Calculated properties

DFT-HSE06 gives SrPd2As2 (space group Fmmm) a calculated band gap E_g of 0.00 eV. As measured, SrPd2As2 (ThCr2Si2 type, collapsed tetragonal, I4/mmm) has a band gap of 0 eV (a metal, no gap).
DD-PBE0 predicts that CsC (space group P-62m) has a calculated E_g^dir of 5.611 eV.
LAK predicts that AlInSb2 (space group P-4m2) has a volume per atom of 33.9 Å3/atom.
MACE-MPA-0 (machine-learned potential) predicts that Cu10AgAu (space group C2/m) has a volume per atom of 13.1 Å3/atom.
optPBE-vdW gives PdCu2 (space group C2/m) a DOS within ~0.2 eV of E_F of 0.329 states/eV per atom.
OFR2 predicts that SnGe2Si5 (space group Pmm2) (-3.6% isotropic strain within the (100) plane) has a strain energy of 34.76 meV per atom and a half-trace of the in-plane stress tensor (compression negative) of -6.409 GPa.
PET-OMat-S (machine-learned potential) predicts that PbMgZn2Se2Te2 (space group Cm) has a volume per atom of 28.1 Å3/atom.
DFT-r2SCAN predicts that Y3Cu (space group P4/mmm) has a room-temperature resistivity of 93.5 micro-ohm cm.
PET-MAD-S 1.6 (machine-learned potential) predicts that B3N2P (space group C222) has a polycrystalline shear modulus in the Voigt-Reuss-Hill approximation of 237.8 GPa, a polycrystalline Young's modulus (Hill) of 547.3 GPa, a Poisson's ratio (Voigt–Reuss–Hill average) of 0.151, a hardness (Vickers, empirical estimate) of 35.91 GPa, an aggregate compressional wave velocity V_P of 13.39 km s⁻¹ and a transverse sound velocity v_t of the polycrystalline aggregate of 8.589 km s⁻¹.
WC predicts that SrCdSn2O6 (space group R3) (remark: doubtful) has a m_h* (harmonic average over directions) of 2.073 mₑ.
vdW-DF-cx predicts that Mg3BN3 (space group P4/mmm) (ε_biax = +3% in the (001) plane, all other strains zero) (remark: doubtful: the gap is so narrow that the bands may be crossed or inverted) has a calculated E_g^dir of 0.256 eV.
vdW-DF3-opt1 gives HfScZn2 (space group Fm-3m) a volume per atom of 17.5 Å3/atom.
DFT-PBEsol gives MgBe2Sb2 (space group P-3m1) (remark: doubtful: the cell is unstable against strain in DFT) an elastic constant C11 of 103.8 GPa, an elastic constant C12 of 47.31 GPa, an elastic constant C13 of 33.15 GPa, an elastic constant C33 of 115.0 GPa and an elastic constant C44 of -15.58 GPa.
DFT-HSE06 gives In3Al4P4As3 (space group R3m) (in the In3Al4P4Sb3 lattice) a calculated E_g^dir of 0.898 eV.
DFT-PBEsol predicts that LiYPtSi (space group F-43m) has a heat of formation of -0.85 eV atom⁻¹.
DFT-HSE06 predicts that Ca4ZnCdAs4 (space group Cm) (remark: doubtful: it includes the strain energy of another functional's geometry) has a mixing enthalpy with respect to Cmc21 Ca2CdAs2 and Cmc21 Ca2ZnAs2 of 3.750 meV per atom.
HSE06+BSE gives RbGaH4 (space group F-43m) (-0.5% isotropic strain within the (111) plane) a binding energy of the lowest zero-momentum exciton of 1.291 eV, an E_X (lowest bright state) of 5.090 eV and a refractive index at 589 nm including excitonic effects of 1.845.
DFT-PBEsol predicts that MgLi2SnTe4 (space group I-4) has an elastic constant C13 of 22.26 GPa, an elastic constant C33 of 34.01 GPa, an elastic constant C44 of 12.98 GPa, a Poisson's ratio (Voigt–Reuss–Hill average) of 0.342, an aggregate compressional wave velocity V_P of 2.921 km s⁻¹ and a transverse sound velocity v_t of the polycrystalline aggregate of 1.432 km s⁻¹.
r2SCAN+D3(BJ) gives SO2Cl2 (space group Fdd2) a lattice constant a of 10.09 Å, a density ρ of 2.115 g/cm³, a mean NN distance of 1.659 Å, a minimum first-shell coordination distance d_min of Cl of 2.013 Å and a d_max from Cl to its first coordination shell of 2.013 Å.
r2SCAN+D3(BJ) gives Cs2BaCa2Se4 (space group C2/m) (remark: doubtful) a m_h* (harmonic average over directions) of 1.442 mₑ.
DFT-PBEsol predicts that Al2Se5 (space group I4/m) has a B_0 of 27 GPa.
DFT-r2SCAN predicts that FeMn3B2 (space group Fmm2) (-1% isotropic strain within the (001) plane) has a d_max from Mn to its first coordination shell of 2.769 Å and an out-of-plane strain ε_⊥ for the (001) orientation of 1.145 %.
RPA@r2SCAN predicts that HfIr2 (space group Cmmm) has a heat of formation of -0.89 eV atom⁻¹.
DFT-PBEsol predicts that Na2PbSe2 (space group P-3m1) has a Θ_D (elastic) of 203.3 K.
r2SCAN+D3(BJ) predicts that NS2O (space group P-1) (at 8 GPa) has a d_max from O to its first coordination shell of 1.471 Å and a volume change of -24.32 %.
PET-OMat-S (machine-learned potential) predicts that Ca2La4CoNi3 (space group Cm) (remark: without LO-TO splitting) has a top zone-centre optical mode of 161 cm^-1.
optB86b-vdW predicts that Ni2Al (space group Cmc2_1) (at 2.5 GPa) has a calculated band gap E_g of 0.00 eV.
TM gives TlScF6 (space group R-3) (+2.4% uniaxial strain along [0001]) a volume per atom of 14.3 Å3/atom.
DFT-PBEsol gives Hf3ZrO8 (space group P1) a volume per atom of 11.5 Å3/atom.
HISS+SOC predicts that Sc3SeS2 (space group Immm) has a calculated band gap E_g of 0.00 eV.
r2SCAN+rVV10 gives V3MoSe2Te6 (space group P3m1) (in the W3MoSe2Te6 lattice) a magnetic moment of 0.26 μB/atom.
MACE-MPA-0 (machine-learned potential) gives In4SnO8 (space group C2/m) a lowest q = 0 optical phonon frequency ν_opt (minus sign if imaginary) of 61.65 cm^-1.